First-principles data

Crystal	System	Method	Remark	Result
adsorbate-free β-Si<sub>3</sub>N<sub>4</sub>(0001)	C atom (bonded to 3 H and C; 1.9 Å above the adsorbate-free surface's top heavy atom) of intact adsorbed Si(OEt)4, coverage 0.67 × 10¹⁴ cm⁻²	r²SCAN+rVV10	the surface is metastable, as it has a lower form; partly dissociated, with a bond stretched by over 18%	d<sub>min</sub>(C–H) 1.09 Å; longest C-H bond distance 1.12 Å; carbon–carbon bond length 1.51 Å
a-Si<sub>2</sub>N<sub>2</sub>O terminated by NH<sub>2</sub> (1.7 nm⁻²), OH (3.4 nm⁻²) and NH (3.4 nm⁻²)	C atom (bonded to 2 H and 2 C; one of 2 alike) of intact adsorbed butanal, coverage 0.85 × 10¹⁴ cm⁻²	r²SCAN+rVV10	one small patch, and a learned potential made the glass; the surface is metastable, as it has a lower form	d<sub>min</sub>(C–H) 1.09 Å; longest C-H bond distance 1.10 Å; carbon–carbon bond length 1.52 Å; height relative to the topmost heavy atom of the surface before adsorption 1.8 Å
adsorbate-free Ta(110)	C atom (in C5H12AlO; bonded to 3 H and C, and to Ta of the surface) of reacted AlMe2(OiPr) (split into C5H12AlO (on Ta) and H (on Ta)), coverage 0.81 × 10¹⁴ cm⁻²	r²SCAN+rVV10	other products may be lower	d<sub>min</sub>(C–H) 1.09 Å; longest C-H bond distance 1.11 Å; carbon–carbon bond length 1.50 Å; C–Ta(surf) bond length 2.76 Å; height relative to the topmost heavy atom of the surface before adsorption 2.8 Å
pristine C54 TiSi<sub>2</sub>(001)	C atom (in C9H17N2Zr; bonded to 3 H and N; one of 4 alike) of reacted ZrCp(NMe2)3 (split into C9H17N2Zr (on Si and Ti) and C2H6N (on Ti)), coverage 0.64 × 10¹⁴ cm⁻²	r²SCAN+rVV10	the thin slab distorts; the surface is metastable, as it has a lower form; other products may be lower	d<sub>min</sub>(C–H) 1.09 Å; longest C-H bond distance 1.10 Å; C–N bond length 1.48 Å; height relative to the topmost heavy atom of the surface before adsorption 2.9 Å